DFT results

[r2SCAN] orthorhombic Sr3Ag2Zn9 (Immm): Im ε_inter at ħω = 3 eV = 7.8, Im ε_inter at ħω = 5 eV = 3.7
[r²SCAN+rVV10 shifted to the HSE06 gap] triclinic RbCuBr6 (P-1): theoretical absorption onset relative to the band gap = 0.26 eV, lowest photon energy with direct absorption coefficient α_dir ≥ 10 μm⁻¹ = 1.00 eV, α_direct at λ = 589 nm = 23 per μm, η_max of an ideal 0.5 μm thick solar cell (direct transitions only) = 19.1 %
[r2SCAN] orthorhombic Sr2Pt3 (Cmce): avg. Bader charge (Sr) = 1.39 e, avg. Bader charge (Pt) = -0.92 e
[r2SCAN] hexagonal Ti2RhAl3 (P63/mmc): plasma frequency ωp = 2.49 eV, rms band velocity at the Fermi level = 2.92 ×10⁵ m/s, ρ0λ product = 25.4 ×10⁻¹⁶ Ω m², min. plasma freq. = 2.23 eV, ωp,max = 2.95 eV, resistivity × MFP along the best axis = 19.1 ×10⁻¹⁶ Ω m²
[r2SCAN] cubic HfTiFeIr (F-43m): NN Hf–Ir separation = 2.72 angstrom, NN Ti–Fe separation = 2.72 angstrom
[r2SCAN] orthorhombic Co3B (tricobalt boride) (Pnma): B-site Vzz = -0.31 ×10²¹ V/m², EFG asymmetry parameter η at the B site = 0.57, B NQCC (absolute value) = 0.302 MHz, highest-frequency B NQR line = 0.159 MHz
[r2SCAN] trigonal BaPdPtO6 (P312): highest spin moment in any atom-centred sphere = 0.45 Bohr magnetons
[r2SCAN] YPd14Sb (P4/mmm): average interband ε₂ between 800 and 2500 nm = 53
[r2SCAN] tetragonal NbIr2 (I41/amd): NN Nb–Ir separation = 2.70 angstrom
[r2SCAN] rhombohedral Ca2Rh3Cu (R-3m): stiffness coefficient c11 = 203 GPa, stiffness coefficient c12 = 105 GPa, stiffness coefficient c13 = 70.1 GPa, stiffness coefficient c33 = 171 GPa, stiffness coefficient c44 = 41.0 GPa, stiffness coefficient c14 = 8.0 GPa
[r2SCAN] orthorhombic Ag2ScAsSe4 (Imma): stiffness coefficient c44 = 24.1 GPa, stiffness coefficient c55 = 23.8 GPa, stiffness coefficient c66 = 30.7 GPa
[r²SCAN+rVV10] monoclinic KPaTe2Cl (P21/m): me* = 16.00 m₀